First-principles data

At the r2SCAN+rVV10 level, orthorhombic Y3GeSe2 (105) [Immm] shows a work function Φ of 2.97 eV.

According to r2SCAN meta-GGA, orthorhombic LaMg5Zn2 (010) [Immm] has a work function Φ of 3.33 eV.

According to r2SCAN meta-GGA, tetragonal Fe2Co3 (105) [I4/mmm] has a work function Φ of 4.88 eV.

According to r2SCAN meta-GGA, tetragonal Zr3Ag4 (110) [I4/mmm] has a work function Φ of 4.16 eV.

At the r2SCAN+rVV10 level, rhombohedral Mg2RhCu3 (01-12) [R-3m] shows a work function Φ of 4.13 eV.

At the RPBE level, orthorhombic PdAg2Se (010) [Cmcm] shows a work function Φ of 4.49 eV.

At the r2SCAN+rVV10 level, orthorhombic YOs2SiC (001) [Cmcm] shows a work function Φ of 3.40 eV.

At the r2SCAN meta-GGA level, monoclinic Zr4Ru2In5 (100) [P2/m] shows a work function Φ of 4.47 eV.